According to SCAN, trigonal HfMoSe3Te (P3m1) (+3% biaxial strain in the (0001) plane) has a density of states within about 0.2 eV of the Fermi level of 0.273 states/eV per atom. At the DFT (PBE) level, orthorhombic FeMnNi2 (Pmmm) (+2% biaxial strain in the (100) plane) shows a density of states within about 0.2 eV of the Fermi level of 0.824 states/eV per atom, a spin polarisation near the Fermi level of -52.75 %, a largest spin moment on one atom of 3.395 μB, an energy relative to the unstrained cell of 8.381 meV/atom and a mean in-plane stress, positive in tension of 5.649 GPa. At the DFT (PBE) level, tetragonal Al3Mo (I4/mmm) shows a density of states within about 0.2 eV of the Fermi level of 0.788 states/eV per atom and a mean Fermi velocity of 2.997 10⁵ m/s. At the DFT-LDA level, monoclinic AgCu2Ir (P2/m) shows a density of states within about 0.2 eV of the Fermi level of 0.751 states/eV per atom and a mean Fermi velocity of 3.815 10⁵ m/s.